DFT results

| Formula | Case | Functional | Remark | Core-level Co 2p3/2 binding-energy shift (relative to the substrate's own line) [eV] |
|---|---|---|---|---|
| bare Co(0001) | surface Co atom (bonded to H and 9 Co; level with the adsorbate-free surface's top heavy atom; one of 2 alike) beside the adsorbed product of the step OH* → O* + H* (earlier: OH is adsorbed alone), coverage 1.19 per nm² | PBEsol ΔSCF on r²SCAN+rVV10 geometries | the product may have lower forms; about the mean of a spin-split line | -0.20 |